First-principles data

| Formula | Symmetry | Case | Functional | Result |
|---|---|---|---|---|
| alpha-quartz O2Si | - | Cu–Al complex (Cu_i–Al_Si), charge state 0, C1 symmetry | r2SCAN | mean Al–O distance (defect Al to 2 O neighbours) 1.704 angstrom; total magnetic moment (spin contribution) 0 Bohr magnetons |
| cubic Y2O3 | Ia-3 | Al on Y's site next to a vacancy of Y, charge -3, C1 symmetry | HSE06 at r2SCAN's lattice | mean Al–O distance (defect Al to 2 O neighbours) 1.793 angstrom |